At the G0W0@ωB97X-D3(BJ)//ωB97X-D3(BJ) level, gaseous SeCl3 (name: selenium trichloride) (remark: not checked against measurements) shows a binding energy of occupied level 1 counted down from the HOMO, degenerate levels counted once of 9.6 eV, a binding energy of occupied level 2 counted down from the HOMO, degenerate levels counted once of 10.9 eV, a binding energy of occupied level 3 counted down from the HOMO, degenerate levels counted once of 11.2 eV, a binding energy of occupied level 4 counted down from the HOMO, degenerate levels counted once of 11.6 eV, a binding energy of occupied level 5 counted down from the HOMO, degenerate levels counted once of 11.9 eV and a binding energy of occupied level 6 counted down from the HOMO, degenerate levels counted once of 12.1 eV.
At the r2SCAN+rVV10 level, the etch step (*Ge)2GeF2 + Br2(g) → (*Ge)GeBrF2 + *GeBr (Br2 breaking the Ge-Ge back bond; once the site has reacted with 1 F2) on mono-F-terminated Ge(111), one F per top-layer Ge (in-plane supercell area: 1.25 nm2) (remark: a ligand bridges two atoms, which the equation doesn't show; an adsorbed atom starts beneath the surface; other bonds change too) shows a ΔZPE of reaction (separated reactants → product) of 0.00 eV.
According to r2SCAN+rVV10, the reaction GeH3CH3(g) → GeH2CH3* + H* (dissociative adsorption; GeH2CH3 goes to the Si rest atom and H to the Si adatom) at an adatom and the nearest rest atom (bare Si and bare Si) on clean Si(111)-2x2, adatom model (1.54 nm² simulation cell) (remark: not checked against measurements) has an adsorption energy before reaction (negative if bound) of -0.33 eV and an energy of reaction, from isolated reactants to product of -2.13 eV.
According to binary-encounter-Bethe (BEB) theory on G0W0 levels//ωB97X-D3(BJ), gaseous TaCl(NMe2) (name: chloro(dimethylamido)tantalum) (remark: not checked against measurements; a ground state's spin is unsure; spin-contaminated) has a total electron ionization cross section at 8 eV of 0.606 Å², a total electron ionization cross section at 10 eV of 1.70 Å², a total electron ionization cross section at 12 eV of 2.89 Å², a total electron ionization cross section at 15 eV of 5.27 Å², a total electron ionization cross section at 20 eV of 9.24 Å² and a total electron ionization cross section at 30 eV of 14.4 Å².
According to r2SCAN+rVV10, polar orthorhombic (Pca21) HfO2 with Ba on 6.25% of the cation sites and compensating vacancies on 3.12% of the O sites ((111) film at -2% biaxial strain, one quasi-random Hf30Ba2O62 cell) has an average AIM (Bader) charge of Ba of 1.52 e, an average AIM (Bader) charge of Hf of 2.71 e and an average AIM (Bader) charge of O of -1.36 e.
According to CCSD(T)//ωB97X-D3(BJ), gaseous BMe3(NMe3) (name: trimethyl(trimethylamine)boron) (remark: not checked against measurements) has a first vertical ionization energy of 9.49 eV and a first adiabatic ionization energy of 8.21 eV.
According to DFT-r2SCAN, cleavage through a sheet of S on Mo sites in the (100) plane of Mo [Im-3m] (2.52 S per nm² or 1 per 4 primitive cells of the plane, neutral cell, cut between atomic planes 1.58 Å apart) (remark: not checked against measurements; r2SCAN probably overstates the clean faces' magnetism) has a relaxed cleavage energy (sum over both faces) of 5.57 J m-2.
At the r2SCAN with a full core hole level, an O atom (neighbours Zn at 1.96 Å (which has 5 O), In at 2.07 Å (5 O), In at 2.25 Å (6 O), In at 2.30 Å (6 O)) in amorphous indium zinc oxide with an atomic In:Zn ratio of 2:1 (defect-free, melt-quenched sample 5, broadened by 1 eV, energy scale aligned to the experimental peak of ZnO) (remark: such values missed their lab check; a learned potential made the glass) shows an oxygen K-edge XAS onset (0.25 Mb cross-section threshold) of 531.69 eV, a spectral centroid E_c of the oxygen K-edge absorption in the range 528 to 548 eV of 538.41 eV, a position of the 1st of 4 absorption peaks at the O K edge of 534.6 eV, a photon energy of O K-edge absorption peak 2 of 4 of 538.8 eV, an O K-edge XANES peak position (peak 3 of 4) of 543.1 eV and an energy of the 4th of 4 peaks in the oxygen K-edge X-ray absorption spectrum of 545.6 eV.